Calculated properties

RPBE//rev-vdW-DF2 predicts that the reaction Mo((CH3)3CN)2(N(CH3)2)2* → Mo((CH3)3CN)2(CH3NCH2)(N(CH3)2)* + H* on Mo(110) precovered with 9.1 O per nm² (periodic surface cell of 1.75 square nanometres) (remark: the layer rearranges into a higher form than its reference, and a lower one may exist; the barrier may be too high, as the path starts above the reactants' lowest state; the reactant is unbound in this method, so this means little) has an activation energy from the adsorbed reactant of 0.47 eV.
rev-vdW-DF2 gives the reaction Al(CH3CH(CH2)CH3)F* → AlF* + CH3CH(CH2)CH3* on Al/Rh-terminated RhAl(110) (remark: this method missed its lab check) an activation energy from the adsorbed reactant of 0.52 eV.
optB88-vdW//rev-vdW-DF2 predicts that Mo(NH3)F5* dissociation to Mo(NH2)F5* and H* on the Mo/N termination of β-Mo2N(001) (remark: the same calculation in rev-vdW-DF2 missed its lab check) has an activation energy from the adsorbed reactant of 1.34 eV.
optB88-vdW//rev-vdW-DF2 gives the reaction CH3CH2CH2C* → CH3CH2CHC* + H* on W(110) (remark: the same calculation in rev-vdW-DF2 missed its lab check) an activation energy from the adsorbed reactant of 0.49 eV.
rev-vdW-DF2 predicts that the reaction Rh(acac)(CO)2* → Rh(acac)(CO)* + CO* on Rh(111) precovered with 6.4 CH3 per nm² (1.57 nm² cell, acac: acetylacetonate) (remark: this method missed its lab check on clean surfaces' barriers) has an activation energy from the adsorbed reactant of 0.18 eV, an apparent activation barrier, referenced to the gas-phase reactant of -2.34 eV and a ΔE_a,app (covered − clean), with gas-phase reference states of 0.69 eV.
rev-vdW-DF2 gives the reaction Ti(CH3CH(CH3)O)4* → Ti(CH3CH(CH3)O)3(CH3C(CH3)O)* + H* on Si-terminated C49-TiSi2(021) (axes a < c < b) (remark: this method missed its lab check) an activation energy from the adsorbed reactant of 1.23 eV and an apparent activation barrier, referenced to the gas-phase reactant of -0.61 eV.
RPBE//rev-vdW-DF2 gives the surface reaction cyclo[BBB](ads) → BBB(ads) on Ru(0001) an activation energy from the adsorbed reactant of 0.10 eV.
RPBE//rev-vdW-DF2 predicts that the reaction cyclo[CCHCHCHCHCHCHCH]* → CHCHCHCHCCHCHCH* on Al-terminated θ-CuAl2(001) (remark: the surface itself rearranges) has an activation energy from the adsorbed reactant of 1.42 eV.
RPBE//rev-vdW-DF2 predicts that the reaction CpH* → (Cp)* + H* on N-terminated ε-TaN(10-11) has an activation energy from the adsorbed reactant of 1.35 eV and an apparent activation barrier, referenced to the gas-phase reactant of 0.14 eV.
RPBE//rev-vdW-DF2 predicts that the dissociation of adsorbed AlH(CH3) into adsorbed Al(CH3) and H on the Al/Co-terminated CoAl(110) surface has an activation energy from the adsorbed reactant of 0.03 eV.
RPBE//rev-vdW-DF2 predicts that the dissociation of adsorbed CH2CHC into adsorbed CHCHC and H on the N/Ti-terminated TiN(100) surface has an activation energy from the adsorbed reactant of 1.33 eV.
r2SCAN+rVV10//rev-vdW-DF2 gives the reaction CH2NC(CH3)NC* → CH3CNCH2* + CN* on Ni-terminated δ-Ni2Si(100) (axes b < a < c) (remark: the same calculation in rev-vdW-DF2 missed its lab check) an activation energy from the adsorbed reactant of 0.68 eV.
r2SCAN+rVV10//rev-vdW-DF2 predicts that HCHO(a) → HCO(a) + H(a) on the Si-terminated (111) face of NiSi2 (remark: the same calculation in rev-vdW-DF2 missed its lab check) has an activation energy from the adsorbed reactant of 1.35 eV and an apparent activation barrier, referenced to the gas-phase reactant of -0.26 eV.
r2SCAN+rVV10//rev-vdW-DF2 gives the reaction IrO(cod)* → IrO* + cod* on Ir(111) (cod: 1,5-cyclooctadiene) (remark: the same calculation in rev-vdW-DF2 missed its lab check) an activation energy from the adsorbed reactant of 2.10 eV.
rev-vdW-DF2 gives the reaction SiHF* → SiF* + H* on Ru/Si-terminated CsCl-type RuSi(110) (remark: this method missed its lab check) an activation energy from the adsorbed reactant of 0.67 eV.
rev-vdW-DF2 gives the reaction CHCHC* → C2H2* + C* on Ni/Si-terminated NiSi(111) (remark: this method missed its lab check; the surface itself rearranges; a much lower path may exist) an activation energy from the adsorbed reactant of 1.79 eV.
optB88-vdW//rev-vdW-DF2 predicts that CH3CH* → CH3C* + H* on Si-terminated TiSi(210) (b < c < a) (remark: the same calculation in rev-vdW-DF2 missed its lab check) has an activation energy from the adsorbed reactant of 0.96 eV.
rev-vdW-DF2 gives the reaction Co(tmeda)Cl2* → Co(CH3N(CH3)CH2CHN(CH3)CH3)Cl2* + H* on Si-terminated CoSi2(111) (tmeda: tetramethylethylenediamine) (remark: this method missed its lab check; the path may rise further; the barrier may be too low, as DFT didn't follow the whole path; only an estimate, as no saddle converged) an activation energy from the adsorbed reactant of 1.39 eV and an apparent activation barrier, referenced to the gas-phase reactant of -0.58 eV.
RPBE//rev-vdW-DF2 predicts that the decomposition of the MoH adsorbate to Mo and H adatoms on silicon-terminated tetragonal MoSi2(112) (remark: the barrier may be too low, as DFT didn't follow the whole path) has an activation energy from the adsorbed reactant of 0.71 eV.
rev-vdW-DF2 predicts that SiF3(a) → SiF2(a) + F(a) on the Si-terminated (110) face of Mo5Si3 (remark: this method missed its lab check) has an activation energy from the adsorbed reactant of 0.57 eV.
RPBE//rev-vdW-DF2 gives the dissociation of adsorbed SiCl4 into adsorbed SiCl3 and Cl on the Co/Si-terminated CoSi(100) surface (remark: the reactant is unbound in this method, so this means little) an activation energy from the adsorbed reactant of 0.82 eV.
rev-vdW-DF2 gives scission of CH3NH* into CH2NH* and H* on the (011) face of IrSi terminated by Si (axes b < a < c) (remark: this method missed its lab check) an activation energy from the adsorbed reactant of 0.80 eV.
rev-vdW-DF2 gives the dissociation of adsorbed SiCl3CH3 into adsorbed CH3 and SiCl3 on Si-terminated ZrSi2(021) (lattice parameters c < a < b) (remark: this method missed its lab check) an activation energy from the adsorbed reactant of 1.63 eV and an apparent activation barrier, referenced to the gas-phase reactant of 1.23 eV.
optB88-vdW//rev-vdW-DF2 gives the surface reaction Rh(CH2CHCH2)(CO)2(a) → Rh(CO)2(a) + CH2CHCH2(a) on Si-terminated MnP-structured RhSi(011) (axes b < a < c) (remark: the same calculation in rev-vdW-DF2 missed its lab check) an activation energy from the adsorbed reactant of 0.06 eV and an apparent activation barrier, referenced to the gas-phase reactant of -2.68 eV.
r2SCAN+rVV10//rev-vdW-DF2 gives the dissociation of adsorbed ScCl3 into adsorbed ScCl2 and Cl on the Al/Sc-terminated Al3Sc(111) surface (remark: the same calculation in rev-vdW-DF2 missed its lab check) an activation energy from the adsorbed reactant of 0.73 eV and an apparent activation barrier, referenced to the gas-phase reactant of -2.38 eV.
r2SCAN+rVV10//rev-vdW-DF2 predicts that C2H6_ad → C2H5_ad + H_ad on Al-terminated γ-TiAl (110) (remark: the same calculation in rev-vdW-DF2 missed its lab check; the slab's lower magnetic state isn't used) has an activation energy from the adsorbed reactant of 1.48 eV and an apparent activation barrier, referenced to the gas-phase reactant of 1.30 eV.
rev-vdW-DF2 gives the reaction Ru(tmm)* → Ru* + tmm* on Al-terminated RuAl(100) (tmm: trimethylenemethane) (remark: this method missed its lab check) an activation energy from the adsorbed reactant of 1.64 eV.
optB88-vdW//rev-vdW-DF2 gives SiClCH3(a) → SiCH3(a) + Cl(a) on the Si-terminated (110) face of Mo3Si (remark: the same calculation in rev-vdW-DF2 missed its lab check) an activation energy from the adsorbed reactant of 0.31 eV.
optB88-vdW//rev-vdW-DF2 gives CH3CH(C)NC(CH3)NCH(CH)CH3* → CH3CH(CH)NC(CH3)N* + CH3CHC* on Co(0001) (remark: the same calculation in rev-vdW-DF2 missed its lab check) an activation energy from the adsorbed reactant of 0.62 eV.
RPBE//rev-vdW-DF2 gives the reaction OC(O)C(O)O* → 2 CO2* on Cu(111) an activation energy from the adsorbed reactant of 0.39 eV.
r2SCAN+rVV10//rev-vdW-DF2 predicts that the dissociation of adsorbed CO2 into adsorbed CO and O on the Al/Ir-terminated IrAl(110) surface (remark: the same calculation in rev-vdW-DF2 missed its lab check) has an activation energy from the adsorbed reactant of 0.28 eV and an apparent activation barrier, referenced to the gas-phase reactant of -0.40 eV.
optB88-vdW//rev-vdW-DF2 predicts that the reaction CH2NH* → CH2N* + H* on Ni(111) (remark: the same calculation in rev-vdW-DF2 missed its lab check) has an activation energy from the adsorbed reactant of 0.68 eV and an apparent activation barrier, referenced to the gas-phase reactant of -0.55 eV.